| formula | symmetry | method | result |
|---|---|---|---|
| La₆P₃OS₂ | C2/m, #12 | r2SCAN+rVV10 | wavelength of the dip in reflectivity 730 nm; reflectivity at the bottom of the spectral dip 4 % |
| Fe₄Pd₄Pt | I4/mmm, #139 | r²SCAN | formation energy per atom -0.13 eV atom⁻¹ |